gallium aluminum arsenide (GaAl4As5) (Imm2); PET-OMat-S (machine-learned potential) (remark: without LO-TO splitting); highest-frequency Γ mode without LO–TO splitting: 356 cm⁻¹
intermetallic IrNi2Au (Pmmm); DFT-PBE (remark: without LO-TO splitting); highest-frequency Γ mode without LO–TO splitting: 229 cm⁻¹
BaCuNiAs2 (I-4m2); PET-OMat-S (machine-learned potential) (remark: without LO-TO splitting); highest-frequency Γ mode without LO–TO splitting: 214 cm⁻¹
As1 Fe2 Ni2 P1 (R-3m); PET-OMat-S (machine-learned potential) (remark: without LO-TO splitting); highest-frequency Γ mode without LO–TO splitting: 391 cm⁻¹